First-principles data

InGaZnO$_4$ with an amorphous structure, O vacancy (charge +1; the missing O was bonded to 2 In and 2 Ga; nearest metals In at 2.0 Å, Ga at 2.1 Å, Ga at 2.3 Å, In at 2.6 Å and Zn at 2.9 Å) by HSE06 on r2SCAN geometries (remark: not checked against measurements; a learned potential made the glass; it may ionize in a larger cell; this form is never the stable one in HSE06) => overall ESR hyperfine broadening from In, Ga and H nuclei (standard deviation σ) 206.8 mT, overall ESR hyperfine broadening from In, Ga and H nuclei (standard deviation σ, single dominant nucleus excluded) 26.8 mT, spin participation ratio (as a fraction of a cell of about 170 atoms) 0.064